Simulation summary

Q: What does r²SCAN+rVV10//rev-vdW-DF2 give for the sublimation 1/2 Hf2(C6H15NSi)2(NMe2)4(s) → HfC10H27N3Si(g) (C6H15NSi has SMILES CC[Si]([N-2])(CC)CC) (molecular crystal, space group P21/c, Z = 2 in the primitive cell, hypothetical structure based on the Ti analogue) (remark: the same calculation in rev-vdW-DF2 missed its lab check on differences between like compounds)?
A: The magnitude of the static lattice energy (vibrations neglected) is 362.5 kJ mol⁻¹ and the sublimation enthalpy ΔH_sub at 298 K is 360.2 kJ mol⁻¹.

Task: estimate the HSE06 on r²SCAN geometries result for an In atom (bonded to 4 O; to 5 O without the defect; 3.27 Å from the defect) at an O vacancy holding two H (charge +2; as one H on metal and a hydroxyl; the missing O was bonded to 2 In and 2 Zn; nearest metals Zn at 1.9 Å, In at 2.4 Å, Zn at 2.7 Å, In at 2.7 Å and Zn at 3.1 Å) in a-In-Zn-O (cation ratio In:Zn = 1:2) (remark: such values missed their lab check, which had only other elements; a learned potential made the glass).
Answer: ¹¹⁵In quadrupolar coupling constant C_Q 281 MHz

Q: What does rev-vdW-DF2 give for Al(CH₃)Cl₂* dissociation into AlCl₂* and CH₃* on Rh(100) (remark: this method puts whole depositions too far uphill)?
A: The energy change of the surface reaction, each species adsorbed on its own is -0.18 eV.

Task: estimate the DFT-PBEsol result for an ordered monolayer of NbOI₂-type TaOFCl with alternating Cl and F bridges whose metals pair up across Cl (relaxed from a polar initial structure) (remark: the same calculation in r2SCAN+rVV10 missed its lab check; it has no polar well).
Answer: metal off-centering along the M–O chain direction 0.000 Å

Q: What does DFT (r2SCAN) give for a Ga atom (bonded to 4 O; 3.32 Å from the defect) at an O vacancy holding one H (charge +1; as H on metal; the missing O was bonded to 3 Ga; nearest metals Ga at 1.8 Å, Ga at 2.1 Å, Ga at 2.4 Å, Ga at 3.2 Å and Ga at 3.5 Å) in Ga₂O₃ in the amorphous state (remark: not checked against measurements; a learned potential made the glass; without the cell's charged background, about 0.2 eV higher per unit of positive charge; with the core hole its sign may differ)?
A: The Ga 1s binding energy shift in the initial-state approximation, relative to the Ga mean in the pristine film is 0.27 eV and the change in the atom's initial-state Ga 1s binding energy on introducing the defect is 0.14 eV.

Task: estimate the TASK result for a Si dangling bond (backed by three Si, a centre of the Pb family) with added O near the interface of Si₄O₅N₂ on a Si(001) substrate (located in Si, interface 1 at a distance of 0.9 Å) (remark: one site in one model; one charge is only metastable; a lower structure may be missing; the passivant also bonds to other atoms; its rebonding leaves an atom further out short of a bond; the same calculation in HSE06 missed its lab check).
Answer: Et − Ev (+1/0), Si -0.11 eV

Task: estimate the RPBE on r²SCAN geometries result for Be on Ta's site in Ta5N6 [P63/mcm] (the lowest of the inequivalent sites) (remark: not checked against measurements).
Answer: solution energy of Be relative to bulk Be and bulk Ta -0.10 eV

Task: estimate the PBEsol on HSE06 geometries result for substitutional Y on the La site next to substitutional N on the O site in A-La₂O₃ (defect charge 0, S = 1/2, O position (6 × La, d_avg = 2.73 Å), ~Cs point symmetry).
Answer: net spin magnetization summed over all La sites 0.05 electrons, net spin magnetization summed over all N sites 0.84 electrons, net spin magnetization summed over all O sites 0.12 electrons and net spin magnetization summed over all Y sites 0.00 electrons